With r²SCAN+rVV10, we obtain for a dilute Al impurity in Bi2In2Y5 (Cmce, #64) (remark: it replaces In; with a chemical potential of -1.31 eV for the replaced atom) a solution energy E_sol (elemental solute reference) of -0.88 eV. With r²SCAN with HSE06 band edges, we obtain for a Li-on-Ga antisite in GaLiK2F6 (Fm-3m, #225) (remark: further charges may be stable) a full width at half maximum of the emission band at room temperature for electron capture at charge -1 of 1.02 eV. Calculations on As-site Sn in Sr3As4 (Fdd2, #43) (16b site (0.09, 0.5, 0.0)) with r²SCAN+rVV10 with HSE06 band edges yield a (0/-) CTL above the VBM of 0.61 eV and a (0/-) CTL below the CBM of 0.54 eV. Calculations on the OsZrAs (10-10) surface (P-62m, #189) (As termination above Zr and, on the other side, Os termination above OsZrAs) with r²SCAN yield a mean E_surf of 1.81 J/m^2 and an average isotropic surface stress (positive = tensile) of 3.0 N/m. Calculations on a H interstitial defect in VAlO4 (C2/m, #12) (in the growth regime where the defect forms most readily) with r²SCAN with HSE06 band edges yield a formation energy for EF in the middle of the band gap of -0.25 eV. Calculations on Dy on Ga's site in zinc-blende GaP (F-43m) (in the growth that favours it most) with r²SCAN with HSE06 band edges (remark: further charges may be stable) yield a formation energy for EF in the middle of the band gap of 2.58 eV. With r²SCAN, we obtain for the MnAg4Ge2S7 (1 1 0) surface (Cc, #9) (S termination above Ag (out of AgS), AgS, Ag, GeS, MnS2, S, Ag, Ag and S and, on the other side, S (out of AgS) termination above MnS) a mean E_surf of 0.39 J/m^2 and an average isotropic surface stress (positive = tensile) of 0.0 N/m. Calculations on the YLaS3 (0 0 1) surface (P21/m, #11) (La termination above S, from the bulk band edges) with HSE06 yield a conduction band minimum below the vacuum level of 3.59 eV. With r²SCAN, we obtain for the GeSi3 (0 0 1) surface (P-4m2, #115) (Si termination above Si and Si and, on the other side, Ge termination above Si) a mean E_surf of 1.35 J/m^2, an onset of empty surface states below the bulk CB edge of 0.49 eV and an average isotropic surface stress (positive = tensile) of 0.6 N/m. Calculations on the LaBa2GeSe5 (0 1 0) surface (Cmc21, #36) (Se termination above Se) with r²SCAN+rVV10 yield a WF of 4.59 eV. With r²SCAN with HSE06 band edges, we obtain for Si-site Fe in 3C-SiC (in the growth regime where the defect forms most readily) a formation energy for EF in the middle of the band gap of 3.25 eV. Calculations on the cubic Laves phase Co2Y (1 0 0) surface (Fd-3m, #227) (half a plane of Y termination above 2 Co) with r²SCAN yield an average surface stress (fxx + fyy)/2 (positive in tension) of 1.5 N/m. With r²SCAN, we obtain for the neutral Rh vacancy in Rh5Y8C12 (C2/m, #12) (4i, frac. coords. 0.12 0 0.13, μ_Rh at the Rh-rich limit) a formation energy E_f of 1.17 eV. With HSE06, we obtain for O-site Cl in C16H12K2O6 (P21/c, #14) (4e site (0.08, 0.66, 0.32)) a (+/0) CTL above the VBM of 2.78 eV and a (+/0) CTL below the CBM of 1.92 eV. Calculations on N-site P in LiN3 (C2/m, #12) (Wyckoff position 2d (0, 0.5, 0.5)) with r²SCAN with HSE06 band edges yield a free-to-bound emission linewidth at room temperature (hole capture in charge state -1) of 0.92 eV. With r²SCAN with HSE06 band edges, we obtain for O-site C in theta-Al2O3 (Wyck. 4i, x/a = 0.5, y/b = 0, z/c = 0.76) (remark: further charges may be stable) a free-to-bound emission linewidth at room temperature (hole capture in charge state -1) of 0.76 eV.